Computed values

Crystal, Space group, Case, Theory, Remark, Result
metathesis reaction BBr3 + Al(CH3)2Cl → BBr2Cl + Al(CH3)2Br in the gas phase, -, -, ωB97X-D3(BJ), -, molar reaction entropy ΔrS at T = 298 K and p = 1 bar 8.2 J/(mol K); reaction zero-point energy change ΔE_ZPE 0.7 kJ/mol
glassy La2Si2O7, -, "reaction Si-O + CH3OH → Si-OCH3 + H-O of one molecule with one Si-O bond, one typical bond, r(Si–O) = 1.64 Å, CN(attacked Si) = 4 O, CN(leaving O) = 1 Si + 2 La, θ at O = 95°, 118° relative to the bond", rev-vdW-DF2 on r2SCAN+rVV10 geometries, the same calculation in r2SCAN+rVV10 missed its lab check on reaction energies; a learned potential made the glass; other bonds change too; the search is unsure in glasses with a metal; the molecule splits at another bond first, "ΔE_rxn (vs. free molecule + empty glass, negative = favourable) 1.92 eV"
baddeleyite-type hafnium(IV) oxide, -, "sulfur-for-oxygen substitution adjacent to a barium-for-hafnium substitution, charge -1, spin 1/2, on the O site with 3 Hf at a mean 2.08 Å, about C1 symmetry, nucleus: Hf with 6 O at 2.00 to 2.22 Å and 1 S at 2.51 Å, 2.51 Å from the atom with the most spin", HSE06, this charge is never the stable one; the isotropic part lacks core polarization, isotropic hyperfine coupling constant of ¹⁷⁷Hf -9.06 MHz; axial part (A∥ − A_iso)/2 of the ¹⁷⁷Hf hyperfine tensor 0.81 MHz
Si-C bond-breaking step in wet etching of low-k SiCOH (modeled by the Si(OH)3-CH3 cluster) by aqueous OH⁻, -, "6 additional explicit water molecules, 1 M etchant, associative mechanism", r2SCAN-D4/SMD//B3LYP-D4, "this method missed its lab check; the change with temperature is unreliable; B3LYP-D4 and ωB97M-V disagree, so the saddle may be misplaced", log10 of the reaction rate per bond in 1/s from the Eyring equation at 80 °C with 1 M etchant -8.1
Ni3Al, Pm-3m, N migration by the interstitial mechanism, r2SCAN + harmonic transition-state theory, "not checked against measurements; run without spin, though r2SCAN would give the crystal moments", log10 of the diffusion coefficient in m²/s at 100 °C -36.4; log10 of the diffusion coefficient in m²/s at 400 °C -22.5; log10 of the diffusion coefficient in m²/s at 800 °C -16.0; Arrhenius activation energy Ea of diffusion at 400 °C 2.32 eV; base-10 logarithm of the Arrhenius prefactor for diffusion in m²/s at 400 °C -5.1
"unpassivated Si0.5Ge0.5(100), p(2×2) buckled-dimer reconstruction", -, "etch step (*Ge)(*Si)(*SiI)GeI → (*Ge)(*Si)GeI2 + *Si (I moving from its neighbour; once the site has reacted with 1 I2), in-plane cell area of 1.22 nm²", r2SCAN+rVV10, this method missed its lab check on barriers; a higher saddle may lie on the way; one random arrangement of the alloy; other bonds change too; the product isn't quite the equation's; the saddle covers only a later part of the step; the saddle covers only part of the step, reverse barrier 0.06 eV
amorphous indium-zinc oxide (1:1 In:Zn), -, "In atom (bonded to 5 O; 3.35 Å from the defect) at an O vacancy (charge +2; the missing O was bonded to 1 In and 2 Zn; nearest metals Zn at 2.1 Å, Zn at 2.1 Å, In at 2.5 Å, In at 3.4 Å and Zn at 3.5 Å)", LAK on r2SCAN geometries, "such values missed their lab check, which had only other elements; a learned potential made the glass", ¹¹⁵In nuclear quadrupole coupling constant (C_Q) -125 MHz
a Ge dangling bond (backed by two Ge and one O) near the interface of GeO2 on Ge(001), -, "0.9 Å into the Ge from interface 1, total charge 0, reaction: Ge-H + NH3 → Ge-NH2 + H2", RPBE, one path at one site in one model; the bonds that change differ from those named; an end point may not be fully relaxed; may include a change elsewhere in the stack; not checked against measurements, final-state energy minus the summed energies of the separate neutral passivated site and gas-phase NH3 molecule 0.87 eV
amorphous indium-gallium oxide (3:1 In:Ga), -, "O atom (bonded to 2 In and 2 Ga; 3.35 Å from the defect) at an O vacancy (charge 0; the missing O was bonded to 3 In; nearest metals In at 1.6 Å, In at 1.8 Å, In at 2.3 Å, Ga at 3.6 Å and In at 3.8 Å)", HSE06 on r2SCAN geometries, such values missed their lab check; a learned potential made the glass, ¹⁷O quadrupole coupling C_Q (eQV_zz/h) 1.92 MHz
"gas–solid reaction Rh(CH2CHCH2)(CO)2(g) + 3 O2(g) → Rh(s) + 3 CO2(g) + 2 CO(g) + 5/2 H2(g), written per Rh(CH2CHCH2)(CO)2 molecule", -, -, r2SCAN+rVV10//rev-vdW-DF2, "this method missed its lab check, putting depositions too far uphill", reaction energy (electronic) -10.40 eV; ΔG at 200 °C with each gas at 1 bar -12.75 eV; ΔG at 300 °C with each gas at 1 bar -13.15 eV; ΔG at 400 °C with each gas at 1 bar -13.55 eV
clean Ir(111), -, "C atom (in C8H20N2Si; bonded to N and 3 C; C-N 1.49 Å, C-C 1.53 Å) of reacted SiH2(NHtBu)2 (split into C8H20N2Si (on Ir) and 2 × H (on Ir)), adsorbed at an areal density of 0.63/nm²", r2SCAN ΔSCF on r2SCAN+rVV10 geometries, not checked against measurements; other products may be lower, "initial-state part of the C 1s shift (relative to C bonded to N and 3 C in gaseous SiH2(NHtBu)2, after adding the adsorbate-free surface's work function) 1.44 eV"
α-quartz SiO2, P3221, "S on O's site next to interstitial H, net spin 0 μB at charge +1 and 1 μB at charge 0, in a metastable form at charge 0", r2SCAN, one charge is never the lowest (negative U), mass-weighted structural difference ΔQ = (Σ mi ΔR_i²)^½ between charge states +1 and 0 2.42 amu^½ Å; maximum ionic displacement between the +1 and 0 charge states 1.39 Å
Rh2Si, "Pnma, #62", "rhodium vacancy defect adjacent to an interstitial carbon atom, Rh vacancy (4c, nearest neighbour Si at 2.47 Å)", PBEsol, not checked against measurements, defect formation energy relative to the lowest-energy C site at the Rh-rich limit where a native defect becomes spontaneous 3.02 eV; defect formation energy relative to the lowest-energy C site at the Si-rich limit where a native defect becomes spontaneous 0.00 eV; ΔEf relative to the most stable C site (midpoint chemical potentials) 0.95 eV
"Si(100)-(2×1), with one H on each dimer atom", -, "etch step (*Ge)(*Si)(*SiH)SiF + HF(g) + H2O(g) → (*Ge)(*Si)SiF2 + *SiH2 + H2O(g) (HF breaking the Si-Si dimer bond, with H2O as the proton's relay; Ge in place of one of the site's Si neighbours), 1.18 nm² cell", ωB97M-V//r2SCAN+rVV10, not checked against measurements, combined adsorption energy of the two reactant molecules before reaction (negative = exothermic) -0.86 eV
hydroxylated (0001) surface of wurtzite ZnO with 5.6 bridging OH groups per nm², -, "Al atom (in C4H10AlO; bonded to O and C, and to 2 O of the surface) of the adsorbed product of the step O-H* + AlMe2(OiPr) → O-AlMe(OiPr)* + CH4, adsorbed at an areal density of 0.92/nm²", HSE06 ΔSCF on r2SCAN+rVV10 geometries, "its lab check passed, but had no case like this; the slab has an unscreened polarization field; the slab's own field lowers the top's lines by roughly 0.2 eV against the substrate's; its calibration, in a metal, may not carry over; the product may have lower forms", BE(Al 2p3/2) relative to E_vac of the surface prior to adsorption (single-line experimental calibration) 76.02 eV
TaC (tantalum(IV) carbide), "Fm-3m, #225", "P bound to the C vacancy, P neighboring 6 Ta, incl. C vacancy formation, μ_P from PH3 with H2 as product, μ_C from pure C", r2SCAN, not checked against measurements, dissolution energy neglecting zero-point vibrations 2.19 eV; zero-point-corrected energy of solution ΔE_sol 2.04 eV
4H-carborundum, "P63mc, #186", "gallium-for-silicon substitution adjacent to a chlorine-for-carbon substitution, lowest-energy configuration for each charge state", HSE06, not checked against measurements, lowest principal value of the force dipole tensor at defect charge q = 0 (positive when it dilates the crystal) 17.1 eV; intermediate eigenvalue of the elastic dipole tensor in charge state 0 (positive for lattice expansion) 22.6 eV; largest principal value of the elastic dipole tensor in charge state 0 (positive for lattice expansion) 27.7 eV
zinc-blende gallium monoarsenide, -, "interstitial cobalt atom, charge +1, spin 1, about Td symmetry, nucleus: Co with 4 Ga at 2.57 Å and 6 As at 2.83 Å, part of the defect and with the most spin", r2SCAN on HSE06 geometries, -, spin-up minus spin-down electron count in the atom's Voronoi cell 1.823 electrons
the reaction Co(Me-amd)2* → Co(CH3NC(CH2)NCH3)(Me-amd)* + H* on Si-terminated CoSi2(111) precovered with 8.1 H per nm², -, "1.49 nm² cell, Me-amd: N,N'-dimethylacetamidinate", RPBE//rev-vdW-DF2, the layer has a lower arrangement that the search missed, transition-state energy referenced to the vapor-phase reactant -0.08 eV
amorphous indium-zinc oxide (5:1 In:Zn), -, metal atom (of those within 4 Å) whose 1s level changes most at interstitial H (charge +1), r2SCAN ΔSCF, "not checked against measurements; a learned potential made the glass; without the cell's charged background, about 0.2 eV higher per unit of positive charge; some sites include a lasting rearrangement of the glass", "average Zn 2p binding energy shift for 7 sites occupied by Zn, with respect to the Zn average in the defect-free film 0.18 eV; minimum Zn 2p core-level shift (CLS) across 7 Zn sites, referenced to the mean Zn binding energy in the defect-free film -0.36 eV; shift in Zn 2p core-electron binding energy (ΔCEBE) from the Zn average of the film without defects, maximum of 7 zinc sites 0.57 eV"
F-covered bixbyite Y2O3(111) with 3.1 F atoms per nm², -, "reaction Y* + 3 F* + SiH4(g) → Y vacancy + YHF2(g) + SiH3F(g) at a top Y atom (originally bonded to 3 O and 3 F), cell area 1.94 nm²", rev-vdW-DF2//r2SCAN+rVV10, r2SCAN+rVV10 missed its lab check on which materials etch, ΔE_overall per atom removed 9.12 eV
gaseous WCl5(NMe3), -, name: pentachloro(trimethylamine)tungsten, ωB97M-V without VV10//ωB97X-D3(BJ), -, permanent dipole moment 5.85 D
Ca interstitial in a-Ta3N5, -, "net charge +2, mean of the cells", HSE06 on r2SCAN geometries, not checked against measurements; a learned potential made the glass; a lower path may be missing, diffusion barrier for 10 Å of travel starting at the global-minimum site 4.95 eV
the reaction cyclo[CCCHCHCH]* → CCHCHCHC* on Mo(110) precovered with 10.7 O per nm², -, 1.12 nm² cell, RPBE//rev-vdW-DF2, "the layer rearranges into a higher form than its reference, and a lower one may exist; the layer has a lower arrangement that the search missed", reverse activation barrier from the adsorbed product 0.63 eV
"hydroxylated bixbyite In2O3(111), OH_br density = 3.4 nm⁻² (br = bridging)", -, "reaction O-H* + O-GaEt2* → (O)2GaEt* + C2H6 (later ligand exchange; following O-H* + GaEt3 → O-GaEt2* + C2H6; the grafted Ga is bonded to one O and one OH of the surface), surface supercell of 1.78 nm²", transition-state theory on HSE06-D3(BJ)//r2SCAN+rVV10, r2SCAN+rVV10 missed its lab check on barriers; a lower path may exist, lg(k/s⁻¹) at 100 °C -10.0; lg(k/s⁻¹) at 200 °C -5.0; lg(k/s⁻¹) at 300 °C -1.7; lg(k/s⁻¹) at 400 °C 0.6
"free-standing (101)-oriented anatase TiO2 film (I41/amd, 6 cation layers thick)", -, "2×1 surface cell, unpassivated surfaces, 2 Y_Ti and 1 V_O per 39 Å² supercell, dopants in the central layers of the slab", r2SCAN+rVV10, not checked against measurements; the k-mesh can miss a band edge, higher of the two faces' vacuum levels minus the valence band edge energy 7.69 eV; surface ionization potential on the side where the vacuum level lies lower 7.51 eV; EEA on the high-vacuum-level side of the film 4.87 eV; depth of the conduction band minimum below the lower of the two surface vacuum levels 4.69 eV; calculated energy gap (counting any surface states) 2.82 eV
MgO (magnesium monoxide), "Fm-3m, #225", "palladium-for-magnesium substitution, overall spin moment 1 μB when the defect charge is -1, 0 μB when it is -2", DD-r2SCAN, such values missed their lab check, 0 K emission peak width (FWHM) for capture of a VBM hole by the -2 charge state 0.63 eV
atomic C adsorbate on the Ti5Si3 (0001) facet terminated by both Si and Ti, -, "C areal density 2.1 nm⁻², minimum-energy site", rev-vdW-DF2, this method missed its lab check on pure metals, reaction energy ΔE for CH4(g) + * → C* + 2 H2(g) (negative if exothermic) 0.83 eV
amorphous gallium-zinc oxide (5:1 Ga:Zn), -, "Ga atom (bonded to 4 O; 3.68 Å from the defect) at an O vacancy (charge 0; the missing O was bonded to 3 Ga; nearest metals Ga at 1.5 Å, Ga at 1.7 Å, Ga at 2.4 Å, Ga at 3.1 Å and Ga at 3.4 Å)", r2SCAN, such values missed their lab check; a learned potential made the glass, ⁷¹Ga QCC (C_Q) -20.0 MHz; η (EFG) 0.88
Nb4N3, "I4/mmm, #139", "gold-for-niobium substitution, energetically preferred site among the inequivalent ones", PBEsol on r2SCAN geometries, not checked against measurements, solution energy of Au relative to bulk Au and bulk Nb 3.93 eV
amorphous oxide with a metal composition of In:Ga:Zn = 3:2:1, -, O atom (of those within 4 Å) whose 1s level changes most at an O vacancy (charge +2), r2SCAN with half a core hole, such values missed their lab check; a learned potential made the glass; some sites aren't minima in HSE06; some sites include a lasting rearrangement of the glass, "3-site mean of the normalised first moment M1/M0 of the O K-edge XAS for absorbers bonded to 3 In (528–548 eV integration window, 1 eV broadening, calibrated against the measured ZnO peak) 538.27 eV; E_centroid (O K-edge XAS, 528–548 eV, 1 eV broadening, calibrated to expt. ZnO peak, avg. of the 4 sites bonded to 3 In + 1 Ga) 538.80 eV; 3-site mean of the normalised first moment M1/M0 of the O K-edge XAS for absorbers bonded to 4 In (528–548 eV integration window, 1 eV broadening, calibrated against the measured ZnO peak) 538.41 eV; E_centroid (O K-edge XAS, 528–548 eV, 1 eV broadening, calibrated to expt. ZnO peak, avg. of the 3 sites bonded to 1 In + 2 Ga) 538.68 eV; center of gravity of the O K-edge absorption from 528 to 548 eV (mean of the 5 sites coordinated to 1 In, 1 Ga and 1 Zn, with 1 eV broadening, energy scale calibrated to the measured ZnO peak) 538.88 eV; center of gravity of the O K-edge absorption from 528 to 548 eV (mean of the 3 sites coordinated to 1 In, 1 Ga and 2 Zn, with 1 eV broadening, energy scale calibrated to the measured ZnO peak) 538.68 eV"
Al(CH3CH(CH2)CH3)I adsorbed on Al-terminated D023-ZrAl3(110), -, -, rev-vdW-DF2, -, shortest Al–Zr bond length between adsorbate and surface 2.79 Å; shortest bond between an Al atom of the adsorbate and an Al atom of the surface 2.87 Å; shortest I–Al bond length between adsorbate and surface 2.77 Å; d_Al–C of the adsorbed species 1.99 Å; longest C-C bond length in the adsorbate 1.54 Å; d_Al–I of the adsorbed species 2.85 Å